ScNiC2, thin (100)-oriented layer, thickness: approx. 8 Å by rMS-RPBEl → mean density of states in a window of roughly ±0.2 eV centred on EF 0.435 states/eV per atom